Calculated properties

compound; symmetry; method; formation enthalpy [eV/atom]
rhombohedral Li8WO6; R-3; GGA-PBE; -1.84